Computed values

According to PW91, tetragonal Zr₂GeSiO₈ in I4̄ ([110] axis strained uniaxially by -2.4%) has a strain energy E_s of 5.353 meV per atom and a uniaxial stress (tension positive) of -6.795 GPa. At the bond-order (force field) level, tetragonal CdZn₄Te₅ in I4̄m2 ([001] axis strained uniaxially by -0.5%) shows a strain energy E_s of 0.080 meV per atom and a uniaxial stress (tension positive) of -0.177 GPa. According to PET-MAD-S 1.6 (machine-learned potential), monoclinic KH₂PO₃Te in Cm ([010] axis strained uniaxially by -1.2%) has a strain energy E_s of 0.306 meV per atom and a uniaxial stress (tension positive) of -0.481 GPa. According to PET-OMAD-S (machine-learned potential), AgInBi2 in Immm (+2% biaxial strain in the (001) plane, other dimensions held) has a strain energy E_s of 7.937 meV per atom and a mean in-plane stress (negative in compression) of 2.234 GPa. According to MACE-MPA-0 (machine-learned potential), orthorhombic ScInN₂ in Pmm2 (-1.5% (001) biaxial strain) has a strain energy E_s of 6.666 meV per atom and a mean in-plane stress (negative in compression) of -5.962 GPa. According to SevenNet-0 (machine-learned potential), rhombohedral Tl₄AsF in R3̄m ([112̄0] axis strained uniaxially by +1%) has a strain energy E_s of -0.339 meV per atom and a uniaxial stress (tension positive) of -0.268 GPa. At the SevenNet-0 (machine-learned potential) level, rhombohedral Li₂IrReO₆ in R3 (+2% (0001) biaxial strain) shows a strain energy E_s of 4.315 meV per atom and a mean in-plane stress (negative in compression) of 3.332 GPa. At the PET-OMAD-S (machine-learned potential) level, orthorhombic TaW in Cmme (+1% biaxial strain in (100), no Poisson relaxation) shows a strain energy E_s of 5.032 meV per atom and a mean in-plane stress (negative in compression) of 4.760 GPa. At the PET-OMat-S (machine-learned potential) level, a free-standing 2D crystal of NbWS₂Se₂ (uniaxial Δa/a_0 = -1%, with a the shortest lattice vector) shows a strain energy E_s of 0.775 meV per atom and a uniaxial stress as force per unit width (positive for tension) of -0.854 N/m. According to PBEsol, InGa2PBi2 in I-4m2 (-1.5% biaxial strain in the (001) plane) has a strain energy E_s of 2.929 meV per atom and a mean in-plane stress (negative in compression) of -0.993 GPa. According to EAM (force field), hexagonal TaWCo₆ in P6̄m2 ([0001] axis strained uniaxially by -1%) has a strain energy E_s of 1.068 meV per atom and a uniaxial stress (tension positive) of -2.815 GPa. At the PET-OMat-S+D3(BJ) (machine-learned potential) level, trigonal In₃GaTeSe₃ in P3m1 (-1.2% (0001) biaxial strain) shows a strain energy E_s of 2.083 meV per atom and a mean in-plane stress (negative in compression) of -0.966 GPa.